rev-vdW-DF2 run on OH-terminated amorphous SiO2 (4.1 OH nm⁻²), band of the C-C stretch of CH3 bonded to C (mixed with the N-C stretch of CH2 bonded to C and N; the lower in wavenumber of 2 such; one mode per cell) at the reacting site before the step (O)2Hf(NEtMe)2* + H2O → (O)2Hf(NEtMe)(OH)* + HNEtMe (earlier: Hf(NEtMe)4 binds at O-H and loses NEtMe as HNEtMe, then the grafted group loses NEtMe as HNEtMe to another O-H), 1.5 nm² supercell (remark: not checked against measurements; one small patch, and a learned potential made the glass) finished: surface-normal component of the infrared intensity per cell = 1.4 km/mol
rev-vdW-DF2 run on β-Si3N4(0001) with 6.0 NH2 and 6.0 NH per nm², band of the twist of NH2 bonded to Hf and Si (the lower in wavenumber of 2 such; one mode per cell) at the reacting site after the step N-HfCl(NH2)2* + NH3 → N-Hf(NH2)3* + HCl (earlier: HfCl4 binds at N-H and loses Cl as HCl, then NH3 replaces the grafted group's Cl with NH2, releasing HCl (twice)), 1.5 nm² cell (remark: not checked against measurements; the product may have lower forms) finished: surface-normal component of the infrared intensity per cell = 2.7 km/mol